Within HSE06 on r²SCAN geometries, an O atom (bonded to 1 In, 1 Ga and 1 Zn; 2.72 Å from the defect) at interstitial H (charge -1; as a hydroxyl; nearest metals Zn at 2.3 Å, In at 2.5 Å, In at 2.6 Å, In at 2.7 Å and In at 2.9 Å) in amorphous InGaZnO4 (cooled at 270 K/ps) (remark: such values missed their lab check; a learned potential made the glass; metals trap two of the electrons, and in HSE06 such forms are almost never as stable as charge +1) is found to have a ¹⁷O QCC (C_Q) of 4.24 MHz.
Within harmonic transition-state theory on RPBE//rev-vdW-DF2, the reaction Ti(CH3)2* + H* → Ti(CH3)* + CH4* on N/Ti-terminated TiN(100) (remark: a lower minimum lies just before the saddle; only an estimate, as no saddle converged) is found to have a log10 k_fwd (s⁻¹ per site, unit coverages) at 200 °C of 12.0, a log10 k_fwd (s⁻¹ per site, unit coverages) at 300 °C of 12.7 and a log10 k_fwd (s⁻¹ per site, unit coverages) at 400 °C of 13.1.
MoO2Cl2 adsorbed on a full inhibitor layer of pinacolborane (bound by HBpin + H* → BC6H12O2* + H2; 1.7 per nm²) on non-crystalline Si3N4 with 4.3 surface NH2 and 4.3 surface NH per square nanometer (1.16 nm² surface unit cell) was studied in rev-vdW-DF2//r²SCAN+rVV10 (remark: not checked against measurements; one patch of a glass that a learned potential made; the slab has a lower form), where its adsorption energy for molecular (undissociated) adsorption, negative if favorable equals -0.62 eV.
An O atom (bonded to 1 In and 2 Ga; 3.28 Å from the defect) at an O vacancy (charge +2; the missing O was bonded to 2 Ga and 1 Zn; nearest metals Zn at 1.6 Å, Ga at 2.4 Å, Ga at 2.7 Å, Zn at 3.5 Å and Ga at 3.5 Å) in amorphous indium gallium zinc oxide with an atomic ratio of In:Ga:Zn = 2:3:1 was studied in r2SCAN meta-GGA (remark: such values missed their lab check; a learned potential made the glass), where its ¹⁷O QCC (C_Q) equals 4.48 MHz and its quadrupolar asymmetry equals 0.87.
Within LAK on r²SCAN geometries, Si3Ge (P-4m2) with In on 2.08% of the Si sites (7.5×10²⁰ cm⁻³) (ordered alloy, periodic array of neutral dopants, site beside 2 Si and 2 Ge, at the undoped r2SCAN lattice, site symmetry mm2, no spin-orbit coupling) (remark: not checked against measurements; another form is close in energy, and other methods may prefer it) is found to have an unfolded-band spectral weight at kF of 68 %, an In character of the band at the Fermi surface of 9.7 % and a host band weight on the substitution site before doping (at the Fermi surface) of 1.4 %.
Within r²SCAN-D4//ωB97X-D3(BJ), the gas-phase dissociation IrH(PF3) → Ir(PF3) + H (remark: not checked against measurements; includes a large, rough spin-orbit shift) is found to have a bond dissociation energy (BDE) at 0 K of 2.81 eV.
Within ωB97M-V/SMD//B3LYP-D4, the aqueous cleavage of the Si-N bond of Si(NH2)3-NHSiH3 (a cluster model of silicon nitride) by acid hydrolysis with H3O⁺ (3 further explicit waters, etchant at 1 mol/L, associative path) (remark: this method missed its lab check) is found to have a G(INT3, adduct) − G(separated reactants) at 25 °C of -24.5 kJ/mol, a relative Gibbs energy of TS4 (3 H transfers, 25 °C, separated reactants taken as zero) of -11.3 kJ/mol, a ΔG of adduct intermediate IM4 with respect to the separate reactants at 25 °C of -95.8 kJ/mol, a ΔG(INT5, adduct) at 25 °C relative to separated reactants of -48.9 kJ/mol, a Gibbs energy of the sixth transition state relative to the separated reactants (H transfer, 25 °C) of -46.6 kJ/mol and a Gibbs free energy of intermediate 6 (adduct) relative to the separated reactants at 25 °C of -63.9 kJ/mol.
Within binary-encounter-Bethe (BEB) theory on Hartree-Fock orbitals with an ωB97M-V threshold, gaseous Al(MeCp)Me (name: methyl(methylcyclopentadienyl)aluminium) (remark: not checked against measurements) is found to have an ionization rate constant Kiz for Maxwellian electrons at Te = 2 eV of 1.9e-15 m³/s, an ionization rate constant Kiz for Maxwellian electrons at Te = 3 eV of 8.8e-15 m³/s, an ionization rate constant Kiz for Maxwellian electrons at Te = 5 eV of 3.9e-14 m³/s and an ionization rate constant Kiz for Maxwellian electrons at Te = 10 eV of 1.6e-13 m³/s.